DFT results

We ran SevenNet-0 (machine-learned potential) on Sn2Ge4SeTe5 [C2/m] and found that its formation energy is -0.2 eV/atom.